DFT results

ordered Mg₀.₈Zn₀.₂O (I4/m), -2% biaxial strain in the (001) plane by DFT (PBEsol) => electron effective mass 0.33 mₑ
Sc₃Li₂NaN₃Cl₃ (Cm) by DFT (PBEsol) (remark: doubtful) => electron effective mass 0.90 mₑ
Ga₄In₄SSe₇ (P3m1), -1.5% biaxial strain in the (0001) plane by PBE+D3(BJ) => electron effective mass 0.12 mₑ
ordered W₀.₂₅Mo₀.₇₅O₃ (Pm) by DFT-LDA => electron effective mass 0.91 mₑ
ordered Ge₁.₅Si₁.₅N₄ (Cc), +1% biaxial strain in the (001) plane by GLLB-SC => electron effective mass 0.37 mₑ
ordered Sn₀.₅Ge₀.₅N (Ima2), -2.25% biaxial strain in the (001) plane, other dimensions held by r2SCAN meta-GGA => electron effective mass 0.26 mₑ
LiAsI4 (C2/m) by PBE+D3(BJ) => electron effective mass 0.38 mₑ
InScN2 (P3m1) by DFT-LDA => electron effective mass 0.21 mₑ